DFT results

Na₂ThF₆ [P6̄2m] / DFT (PBEsol) (remark: without LO-TO splitting) / highest zone-center phonon frequency 455 cm-1